Computed values

DFT-HSE06 run on magnesium metaborate (Pbcn, no. 60) finished: cell volume per atom = 10 Å^3/atom
DFT-r2SCAN run on KAg2In3 (P6/mmm, no. 191) finished: cell volume per atom = 25 Å^3/atom